Computed values

crystal	space group	system	method	remark	result
aqueous reaction Si(NH2)3(N(CH3)2) + H3PO4 → CH3(NHCH3) + Si(NH2)3(OP(O)(OH)2)	-	undissociated species, c = 1 mol/L, pure H2O as implicit solvent only	LC-ωPBE-D3(BJ)/SMD//B3LYP-D4	checked against only a few measurements	Gibbs energy of reaction at 25 °C -107.4 kJ/mol
Ti(CH3NCH2)(N(CH3)2)3 adsorbed on Al-terminated Al3Ti(110)	-	-	optB88-vdW//rev-vdW-DF2	the same calculation in rev-vdW-DF2 missed its lab check	formation energy (against Ti(s), CH4(g), NH3(g) and H2(g)) 4.08 eV
hydroxylated α-Al2O3(0001) termination with 15.3 μ-OH/nm²	-	C atom (in CH3; bonded to 3 H, and to O of the surface) of reacted CH2 (turned into CH3 (with H from the slab, on O)), adsorbed at an areal density of 0.73/nm²	PBEsol ΔSCF on r²SCAN+rVV10 geometries	not checked against measurements; other products may be lower	core-level C 1s binding-energy shift (relative to C bonded to 4 H in gaseous CH4) -0.62 eV
gaseous Sn(SiMe3)Cl3	-	name: trichloro(trimethylsilyl)tin	ωB97M-V//ωB97X-D3(BJ)	-	change in the cation's energy on relaxing from the neutral's geometry -0.73 eV
Ru(C2H4)Cl3(ads) → RuCl3(ads) + C2H4(ads) on RuAl(100) with Al termination	-	-	rev-vdW-DF2	this method missed its lab check; the program warned about an electronic state	activation barrier from the adsorbed reactant 1.45 eV
Ge–O bond cleavage in GeCl2(OH)-OGeH3 (a cluster model of GeO2) by HF in aqueous solution	-	3 additional explicit H₂O, etchant at 1 mol L⁻¹, associative reaction path	ωB97M-V/C-PCM//B3LYP-D4	this method missed its lab check; the vibrations don't confirm a saddle	Gibbs energy barrier at 25 °C (largest rise from the reactants or any minimum reached first) 36.0 kJ/mol; log10 of the Eyring rate per bond in s⁻¹ (25 °C, 1 mol/L of etchant) 6.5
AlH(CH3)2Cl(ads) + Ti(CH3)Cl2(ads) → Ti(CH3)2Cl2(ads) + AlH(CH3)Cl(ads) on Al-terminated γ-TiAl(110)	-	-	rev-vdW-DF2	this method puts whole depositions too far uphill; a bond is so stretched that an adsorbate may be little more than its pieces	reaction energy (each species adsorbed separately) -0.36 eV
CaF2	Fm-3m	cleavage on the (311) plane, fluorite-type structure, a corrugated cut whose sides interlock by 0.82 Å, with F outermost on both sides	r²SCAN+rVV10 on r²SCAN geometries	not checked against measurements; this cut was chosen for its relaxed work, and a flat one may break fewer bonds	rigid work of separation (both faces together, unrelaxed) 2.42 J/m²; peak traction (in rigid separation, estimated at r2SCAN's peak opening) 15.8 GPa